Calculated properties

- a-SiO<sub>2</sub> terminated by OH at an areal density of 4.1 nm⁻², band of the C-C stretch of CH3 bonded to C (mixed with the N-C stretch of CH3 bonded to N; the higher in wavenumber of 2 such; one mode per cell) at the reacting site before the step (O)2Hf(NEtMe)2* + H2O → (O)2Hf(NEtMe)(OH)* + HNEtMe (earlier: Hf(NEtMe)4 binds at O-H and loses NEtMe as HNEtMe, then the grafted group loses NEtMe as HNEtMe to another O-H), 1.5 nm² cell: r2SCAN+rVV10 (remark: not checked against measurements; one small patch, and a learned potential made the glass) infrared intensity (per cell, field normal to the surface) 180 km/mol
- hydroxylated α-Al<sub>2</sub>O<sub>3</sub>(0001) surface with 15.3 bridging OH groups per nm², band of the symmetric N-C stretch of CH3 bonded to N (mixed with the bend of OH bonded to two Al; rock of CH3 bonded to N; one mode per cell) at the reacting site after the step O-H* + SiMe2(NMe2)2 → O-SiMe2(NMe2)* + HNMe2, 1.4 nm² cell: r2SCAN+rVV10 (remark: not checked against measurements; the product may have lower forms) infrared intensity (per cell, field normal to the surface) 15 km/mol
- clean Si(111)-(2×2) adatom surface, band of the twist of SiH2 bonded to two Si (mixed with the rock of SiH3 bonded to Si; one mode per cell) at the reacting site after the step Si2H6(g) → Si2H5* + H* (at an adatom and the nearest rest atom (bare Si and bare Si)), 1.5 nm² cell: r2SCAN+rVV10 (remark: not checked against measurements; the product may have lower forms) infrared intensity (per cell, field normal to the surface) 4.0 km/mol
- β-Si<sub>3</sub>N<sub>4</sub>(10-10) with 4.5 NH<sub>2</sub>/nm² and 4.5 NH/nm², band of the rock of NH2 bonded to Si (one mode per cell) at the reacting site after the step N-H* + SiMe3(NMe2) → N-SiMe3* + HNMe2, 1.3 nm² cell: HSE06-D3(BJ) (remark: not checked against measurements; the product may have lower forms) infrared intensity (per cell, field normal to the surface) 6.6 km/mol
- amorphous HfO2 with 6.7 OH per nm², band of the antisymmetric Hf-O stretch of O bonded to two Hf (mixed with the antisymmetric Hf-O stretch of OH bonded to two Hf; one mode per cell) at the reacting site after the step O-H* + O-HfCl3* → (O)2HfCl2* + HCl (earlier: HfCl4 binds at O-H and loses Cl as HCl), 1.2 nm² cell: GGA-PBEsol (remark: not checked against measurements; one small patch, and a learned potential made the glass; the product may have lower forms) infrared intensity (per cell, field normal to the surface) 51 km/mol
- a-InGaZnO<sub>4</sub> terminated by OH at an areal density of 6.9 nm⁻², band of the Si-O stretch of O bonded to Ga and Si (one mode per cell) at the reacting site before the step O-H* + O-SiH2(NEt2)* → (O)2SiH2* + HNEt2 (earlier: SiH2(NEt2)2 binds at O-H and loses NEt2 as HNEt2), 1.2 nm² cell: GGA-PBEsol (remark: not checked against measurements; one small patch, and a learned potential made the glass) infrared intensity (per cell, field normal to the surface) 14 km/mol
- hydroxylated (111) facet of bixbyite-structured Y<sub>2</sub>O<sub>3</sub> with 3.1 bridged OH groups/nm², band of the rock of CH3 bonded to Si (the 3rd highest in wavenumber of 3 such; one mode per cell) at the reacting site after the step O-H* + SiMe3(NMe2) → O-SiMe3* + HNMe2, 1.9 nm² cell: GGA-PBEsol (remark: not checked against measurements; the product may have lower forms; rough, from few k-points) infrared intensity (per cell, summed over both in-plane directions) 0.5 km/mol
- AlN(10-10) surface with each top-layer Al capped by one NH<sub>2</sub> and each top-layer N by one H, band of the bend of NH bonded to Al and Hf (mixed with the Al-N stretch of NH2 bonded to Al; the higher in wavenumber of 2 such; one mode per cell) at the reacting site after the step N-H* + N-Hf(NH2)3* → (N)2Hf(NH2)2* + NH3 (earlier: HfCl4 binds at N-H and loses Cl as HCl, then NH3 replaces the grafted group's Cl with NH2, releasing HCl (three times)), 0.9 nm² cell: rev-vdW-DF2 (remark: not checked against measurements; the product may have lower forms) infrared intensity (per cell, field normal to the surface) 12 km/mol
- Ir(111) with no preadsorbed species, band of the Hf-Cl stretch of Cl bonded to Hf (2 modes per cell) at the reacting site after the step HfCl4 → HfCl3* + Cl*, 1.0 nm² cell: rev-vdW-DF2 (remark: not checked against measurements; the product may have lower forms) infrared intensity (per cell, field normal to the surface) 21 km/mol